DFT results

Within DFT-r2SCAN, Sr2CdP2(1 3 0) [Cmc21] is found to have an ionization potential of 3.41 eV.
YScSiO5(1 0 -1) [C2/c] was studied in DFT-r2SCAN, where its ionization potential equals 7.08 eV.
Within DFT-r2SCAN, Ta12MoO33(1 0 -1) [C2] is found to have an ionization potential of 5.57 eV.
The (111) surface of Sr2CaMoO6 [P21/c] was studied in DFT-r2SCAN, where its ionization potential equals 5.45 eV.
Within r²SCAN+rVV10, the (110) surface of AgMg2GaTe4 [Pmn21] is found to have an ionization potential of 5.66 eV.
La2(CN2)3(01-12) [R-3c] was studied in DFT-r2SCAN, where its ionization potential equals 5.68 eV.
olivine NaYGeO4(0 1 0) was studied in DFT-r2SCAN, where its ionization potential equals 5.93 eV.
antipolar orthorhombic ZrO2(2 1 1) was studied in r²SCAN+rVV10, where its ionization potential equals 7.08 eV.
Within r²SCAN+rVV10, ScSbS3(0 0 1) [P21/m] is found to have an ionization potential of 5.78 eV.
double perovskite Y2NiMnO6(1 1 1) was studied in r²SCAN+U, where its ionization potential equals 6.11 eV.
Within DFT-r2SCAN, Lu2MgS4 thiospinel(1 0 0) is found to have an ionization potential of 6.02 eV.
In2AlN3(0 1 0) [Cm] was studied in DFT-r2SCAN, where its ionization potential equals 5.44 eV.
AgHgSeF(1 1 1) [Pmma] was studied in DFT-r2SCAN, where its ionization potential equals 5.21 eV.
Within DFT-r2SCAN, KLiSe(0 0 1) [P4/nmm] is found to have an ionization potential of 3.00 eV.
Within DFT-r2SCAN, Ca5Au2N4(0 0 1) [P4/ncc] is found to have an ionization potential of 2.56 eV.
A (1 1 -1) slab of Lu2O2(O2) [C2/m] was studied in DFT-r2SCAN, where its ionization potential equals 5.44 eV.
Ti3O3N2(1 1 0) [Cmcm] was studied in r²SCAN+rVV10, where its ionization potential equals 6.30 eV.
As measured, HgTe (F-43m) has an ionisation energy of 5.5 eV (photoelectric threshold). Within DFT-r2SCAN, a (1 0 0) slab of coloradoite (HgTe) is found to have an ionization potential of 5.11 eV.
Within r²SCAN+rVV10, the (010) surface of BaMgF4 [Cmc21] is found to have an ionization potential of 8.65 eV.
Within r²SCAN+U, the (310) surface of MnSn2O6 [Pbcn] is found to have an ionization potential of 7.34 eV.
Within r²SCAN+rVV10, monoclinic InNbO4(0 1 0) is found to have an ionization potential of 7.34 eV.
Within DFT-r2SCAN, the (201) surface of AgHgS [C2/m] is found to have an ionization potential of 5.67 eV.
The (010) surface of Ca2V2O7 [P-1] was studied in DFT-r2SCAN, where its ionization potential equals 7.38 eV.
zircon-type BiVO4(1 0 0) was studied in DFT-r2SCAN, where its ionization potential equals 7.67 eV.
Sc2Ti2O7(2 2 1) [C2/c] was studied in DFT-r2SCAN, where its ionization potential equals 6.89 eV.
Within r²SCAN+rVV10, the (101) surface of DyAsTe [Pnma] (remark: 4f levels left out) is found to have an ionization potential of 4.31 eV.
CdAl4As4Se(11-20) [R3m] was studied in DFT-r2SCAN, where its ionization potential equals 5.66 eV.
NiTiTeO6(1 1 0) [P42nm] was studied in r²SCAN+U, where its ionization potential equals 7.52 eV.
benitoite-type BaSi4O9(11-22) was studied in DFT-r2SCAN, where its ionization potential equals 6.69 eV.
The (110) surface of Ca2GaPN4 [Pmn21] was studied in DFT-r2SCAN, where its ionization potential equals 2.77 eV.
The (110) surface of Ta2O5 [Pmmn] was studied in DFT-r2SCAN, where its ionization potential equals 6.80 eV.
Within DFT-r2SCAN, AgBi3O6(1 0 -1) [P2/m] is found to have an ionization potential of 5.43 eV.